{"compound": "monoclinic SrLaAsSe", "space_group": "C2", "method": "PBEsol", "total-energy difference E − E(ordered R3m) [meV/atom]": 6.390}
{"compound": "Al3PAs2", "space_group": "I-4m2", "method": "PBE0", "computed lowest direct band-gap energy E_dir [eV]": 3.299}